First-principles data

PBE+D3(BJ) gives a Bi substitutional on Se (site 1 of 2) in ordered PtS₀.₅SeTe₀.₅ [No. 6] (12.5% Bi) a DOS near E_F (about ±0.4 eV) of 0.279 states/eV per atom. vdW-DF predicts that a sheet of Mo2S3Se [Cm] (2 layers) (remark: doubtful) has an ionisation energy of 5.11 eV. PET-MAD-S 1.6 (machine-learned potential) predicts that SnGe₇Si₄ [No. 156] has a formation energy from the elements of 0.07 eV per atom. LDA predicts that InGa₅AsP₂Sb₃ [No. 8] (remark: doubtful: it includes the strain energy of another functional's geometry) has a formation energy from the elements of -0.18 eV per atom. PBEsol predicts that In₂GaP₃ [No. 156] (under +0.5% of biaxial strain in the (0001) plane ({111} on the underlying cubic axes)) has a theoretical largest eigenvalue gap in the neighborhood of the Fermi level of 0.510 eV and a theoretical HOMO-LUMO gap of 0.510 eV. r2SCAN predicts that ordered Sn₀.₅Ge₀.₅ [No. 186] has a DOS near E_F (about ±0.4 eV) of 0.043 states/eV per atom. PBEsol gives a (112̄0) slab of NiCuAl₃ [No. 156] (6.1 Å film) a vacuum work function of 4.65 eV. LDA predicts that a (010) slab of ordered PbS₀.₅Se₀.₅ [No. 12] (4.2 Å film) has an ionisation energy of 5.00 eV. LDA gives Fe₄MnPdPt₂Ni₈ [No. 42] (remark: doubtful: it includes the strain energy of another functional's geometry) a Fe₂PdPtNi₄–Fe₂MnPtNi₄ mixing energy (Pmm2 endmembers as reference) of 6.653 meV per atom. HSE06 gives a neutral P interstitial in GaAl5P3As3 [P3m1] (48-atom cell) (remark: doubtful) a theoretical largest eigenvalue gap in the neighborhood of the Fermi level of 0.627 eV, a cell spin magnetic moment of 0.500 μ_B and a maximum site-projected spin moment of 0.094 μ_B. LDA gives a (001)-oriented film of CoAl₅ (about 13 Å thick ({111} on the underlying cubic axes), with In for the outermost Al) a DOS near E_F (about ±0.2 eV) of 0.559 states/eV per atom. PBEsol predicts that TiSiN₂O [No. 9] (remark: doubtful) has an electron band mass of 4.54 m_0.